First-principles data

Q: What does r2SCAN+rVV10 give for Sn2Se3 (Cc)?
A: The formation energy from the elements is -0.33 eV per atom.

Task: estimate the DFT-r2SCAN result for MoTa3S6 (No. 182).
Answer: shear modulus G 84.0 GPa, Young's modulus 203 GPa, Poisson's ratio 0.21, theoretical density 7.79 g/cm³, bulk modulus (K) 117 GPa and universal anisotropic index 0.02

Q: What does r2SCAN + SOC give for ScCoNi2C (P4/mmm)?
A: The magnetic anisotropy energy density is 0.38 MJ/m³, the magnetocrystalline anisotropy energy is 0.13 meV per magnetic atom, the magnetic anisotropy field H_K is 2.6 T, the magnetic hardness parameter κ is 1.87, the theoretical limit of the magnetic energy product (BH)_max is 27 kJ/m³ and the spin-only magnetisation is 0.37 T.

Task: estimate the DFT-r2SCAN result for CaMg2Pd4Sn (R-3m).
Answer: n(Pd 4d) per atom summed over filled states 9.6, normalized first moment of the occupied Pd 4d projected density of states about E_F -3.15 eV, n(Sn 5s) per atom summed over filled states 1.4, normalized first moment of the occupied Sn 5s projected density of states about E_F -8.22 eV, n(Sn 5p) per atom summed over filled states 3.2 and normalized first moment of the occupied Sn 5p projected density of states about E_F -3.50 eV

Q: What does DFT-r2SCAN give for CrRh2Au (P4/mmm)?
A: The ρλ along the worst axis is 17.1 ×10⁻¹⁶ Ω m².

Task: estimate the DFT-r2SCAN result for BaCuAsS3 (Pbam).
Answer: principal component of the electric field gradient at the copper site 2.03 ×10²¹ V/m², EFG asymmetry (Cu) 0.42, absolute value of the nuclear quadrupole coupling constant of copper 10.8 MHz and highest nuclear quadrupole resonance frequency of copper 5.56 MHz

Q: What does DFT-r2SCAN give for NiZn3 (P63/mmc)?
A: The elastic constant C11 is 192 GPa, the elastic constant C12 is 114 GPa, the elastic constant C13 is 87.3 GPa, the elastic constant C33 is 243 GPa and the elastic constant C44 is 51.8 GPa.

Task: estimate the DFT-r2SCAN result for Zr2MoGa2 (P4/mbm).
Answer: reflectivity (450 nm) 51 %, reflectivity (550 nm) 49 %, reflectivity (633 nm) 46 % and reflectivity (650 nm) 46 %

Task: estimate the DFT-r2SCAN result for NaCl-type TbP.
Answer: elastic constant C11 216 GPa, elastic constant C12 28.8 GPa and elastic constant C44 50.8 GPa

Task: estimate the r2SCAN+U result for VHf2NaF11 (No. 12).
Answer: magnetization M 0.00 μB per atom

Task: estimate the DFT-r2SCAN result for Na3InP2O8 (No. 12).
Answer: ⟨V_Bader⟩(Na) 8.3 Å3, ⟨V_Bader⟩(In) 11.4 Å3, ⟨V_Bader⟩(P) 2.8 Å3 and ⟨V_Bader⟩(O) 15.5 Å3

Task: estimate the r2SCAN+U+rVV10 result for Mn2NiTl2O6 (No. 148).
Answer: n(Mn 3d) per atom summed over filled states 4.8, band center ε_3d − E_VBM of occupied Mn states -4.72 eV, n(O 2p) per atom summed over filled states 5.0 and band center ε_2p − E_VBM of occupied O states -3.77 eV

Task: estimate the r2SCAN+rVV10 result for HfNiTe (No. 63).
Answer: absorptive part ε_2 of the interband dielectric function averaged from 800 to 2500 nm 7.9

Q: What does r2SCAN+rVV10 give for C12H13NO6 (P-1)?
A: The E_above_hull is 159 meV per atom, the cohesive energy is 4.99 eV per atom and the theoretical density is 1.57 g/cm³.

Task: estimate the r2SCAN+rVV10 result for MoWSe3S (No. 156).
Answer: formation energy from the elements -0.75 eV per atom

Q: What does r2SCAN+rVV10 shifted to the HSE06 gap give for AgBaPoF (No. 129)?
A: The refractive index in the long-wavelength limit is 2.62, the high-frequency dielectric constant is 6.89, the refractive index n (λ = 589 nm) is 2.94, the birefringence in the long-wavelength limit is 0.098, the optical birefringence at 589 nm is 0.179 and the threshold energy for direct absorption of 1 per micrometer is 1.72 eV.